DFT results

ZrGd₂O₅ (space group P2₁/c, monoclinic) was studied in HSE06 (remark: the magnetic order is undecided), where its net magnetic moment μ equals 0.0 Bohr magnetons per atom.

Within an index that was given by hand, TiWB (space group Cmcm) (gap: HSE06) (remark: with an index that was given by hand) is found to have a mask's best-focus shift between two pitches of 11.5 nm, a film thickness required to reach an optical density of 3 at 193 nm of 41 nm, an image contrast of the mask's dense lines of 91.1 %, a film refractive index at 193 nm of 1.26 and an optical constant k of the film at 193 nm of 2.69.

CdAg₂GeO₄ (space group Pmn2₁, orthorhombic) (wavelength: 1000) was studied in HSE06 with independent particles, at long wavelengths, where its static refractive index (HSE06, independent-particle approximation) equals 1.98 and its long-wavelength birefringence in the independent-particle approximation with HSE06 bands equals 0.033.

CoTi₃N (space group Cmcm, orthorhombic) was studied in r2SCAN, where its energy width of the hyperbolic regime equals 0.00 eV, its chroma C* equals 2, its lightness in CIE L*a*b* colour space equals 76.4, its colour coordinate a* equals 2, its CIE 1976 colour parameter b* equals 0.0 and its lowest plasma energy Ep over electric-field directions equals 1.88 eV.

Zn₃Sc₃N (space group Fd3̄m, cubic) was studied in isotropic Eliashberg theory in r2SCAN, where its isotropic Eliashberg Tc (r2SCAN, SOC-corrected where applicable) equals 0.0 K.

RuInCa₂O₆ (space group C2/m, monoclinic) was studied in HSE06, on the structure from r2SCAN, of the electrons alone, at long wavelengths, where its refractive index anisotropy (Δn) equals 0.044 and its index of refraction (n) equals 2.249.

defect chalcopyrite In₂CdTe₄ (carriers: holes) was studied in HSE06, where its smallest principal hole effective mass (HSE06) equals 0.38 m_e, its HSE06 hole effective mass along the heaviest direction equals 0.60 m_e, its assured hole DOS mass mdh calculated with the HSE06 hybrid functional equals 0.37 m_e, its hole Fermi surface complexity factor (HSE06) equals 0.8, its assured HSE06 complexity factor for holes equals 0.8 and its minimum vertical separation between the two highest valence bands near the VBM (HSE06) equals 0.08 eV.

Within PBEsol, Ca₅GeSi₂ (space group I4/mcm, tetragonal) is found to have a G of 29 GPa and a modulus of elasticity in tension of 71 GPa.

a (101̄)-oriented PdNi₇Ge₈ surface (space group P1̄, triclinic) (non-spin-polarized) was studied in r2SCAN, where its surface formation energy equals 1.4 J/m2.

Within r2SCAN, harmonic, Cd₄Au₃K (space group P4/mmm, tetragonal) is found to have a highest phonon frequency calculated with r2SCAN of 147 cm⁻¹, an ω_min at cell-doubling q-points (r2SCAN, negative if imaginary) of 20 cm⁻¹, an upper bound over lower bound of the lowest forbidden phonon frequency range (DFT-r2SCAN, 1 if there is none) of 1, a single-axis r.m.s. atomic displacement √⟨u²⟩ of Au at T = 0 K (r2SCAN meta-GGA) of 0.04 Å, a r2SCAN Au-projected mean phonon frequency ⟨ω⟩ of 75 cm⁻¹ and a ⟨F⟩_Au (r²SCAN) of 82 N/m.

Within BSE on r2SCAN, PrNHCl (space group Pnma) is found to have a N K-edge linear dichroism of 1.94 Mb and an energy of the first N K-edge peak below the conduction band minimum (BSE) of 0.0 eV.

Be₂MgTe₃ (space group Cc, monoclinic) was studied in r2SCAN, where its largest principal value of the r2SCAN BTE lattice thermal conductivity tensor at 300 K equals 16.05 W/(m K).

Within perturbation theory (r2SCAN), ullmannite-type IrBiSe is found to have a high-frequency dielectric constant ε∞ used in the AMSET calculation of 20.7.

SnHf₃O₈ (space group P2, monoclinic) was studied in Boltzmann equation in r2SCAN, where its ratio of coherence conductivity κc to total lattice thermal conductivity κL at 300 K (BTE with the r2SCAN functional) equals 2.68 %, its κL,max/κL,min at 300 K (r2SCAN, BTE) equals 1.55, its minimum principal component of κph(300 K) from the BTE at the r²SCAN level equals 8.49 W/(m K), its mean ratio of phonon line width to phonon frequency at 300 K (DFT-BTE, r2SCAN) equals 1.28 % and its κl,avg at T = 300 K (r²SCAN) equals 11.4 W/(m K).

Within r2SCAN+rVV10, a (101̄1)-oriented SnCu₂BaS₄ surface (space group P3₁21, trigonal) (remark: may be polar) is found to have a surface formation energy of 0.7 J/m2.

Ga₄Co₃Mn (space group I4/mmm, tetragonal) was studied in r2SCAN, where its mass density equals 8.61 g/cm³, its energy above the lowest-energy combination of other phases equals 97 meV per atom, its atomisation energy per atom equals 3.70 eV per atom and its DOS at the Fermi level equals 0.34 per eV per atom.

VNb₄O₁₂ (space group P1, triclinic) was studied in Boltzmann equation in r2SCAN+U (remark: without scattering by spins), where its κL,max/κL,min at 300 K from the r²SCAN+U phonon BTE equals 1.39, its minimum over directions of the lattice thermal conductivity κl at 300 K from Boltzmann transport using r2SCAN with a Hubbard U correction equals 2.91 W/(m K) and its average lattice thermal conductivity at 300 K (r2SCAN+U) equals 3.62 W/(m K).

InAlO3 (space group P63/mmc) was studied in DD-r2SCANH with spin-orbit coupling, where its difference between the lowest direct and fundamental band gaps (E_dir − Eg) in DD-r2SCANH equals 0.32 eV.

Within HSE06, NbHfO₄ (space group I4₁md, tetragonal) (remark: without scattering by spins) is found to have a BTE-calculated a-axis lattice thermal conductivity κL at T = 300 K at the HSE06 level of 10.40 W/(m K), a κph,b (300 K, HSE06 BTE) of 10.40 W/(m K), a HSE06 lattice thermal conductivity κ_lat in the c direction at 300 K from the phonon Boltzmann equation of 11.96 W/(m K), an average isotopically pure lattice thermal conductivity at 300 K (BTE, HSE06) of 10.95 W/(m K) and a lattice thermal conductivity along the most conductive direction at 300 K from the Boltzmann transport equation with HSE06 of 11.96 W/(m K).

AlYO₃ perovskite was studied in a fit to the RPA's screening (on r2SCAN's bands), where its screening wave vector equals 1.49 Å⁻¹.

Ac₅GeTe₄ (space group I4/m, tetragonal) was studied in r2SCAN+rVV10, where its bulk modulus B0 equals 56 GPa.

RhSbS (space group P2₁3, cubic) was studied in r2SCAN+rVV10, where its bulk modulus B0 equals 137 GPa.

Within r2SCAN, Ta₂SrN₃ (space group P6₃/mcm, hexagonal) is found to have a G of 144 GPa and a modulus of elasticity in tension of 357 GPa.

Within r2SCAN, ScW2Al4 (space group I4/mmm) is found to have a net magnetic moment μ of 0.0 Bohr magnetons per atom.